Calculated properties

| formula | case | method | remark | second-moment width √M2 of the whole EPR spectrum from In, Ga and H hyperfine couplings (mean value for 29 sites) [mT] | smallest overall electron spin resonance rms line width due to In, Ga and H hyperfine structure among 29 sites [mT] | square root of the second central moment of the full In, Ga and H EPR hyperfine pattern, maximum over 29 sites [mT] | 1σ spread among 29 sites in the standard deviation of the whole electron spin resonance pattern due to indium, gallium and hydrogen hyperfine splittings [mT] |
|---|---|---|---|---|---|---|---|
| low-density a-InGaZnO4 (ρ = 5.53 g/cm³) | O vacancy (charge +1) | HSE06 on r²SCAN geometries | not checked against measurements; a learned potential made the glass; such forms are almost never the stable ones; some sites may ionize in a larger cell | 206.3 | 11.0 | 587.7 | 160.8 |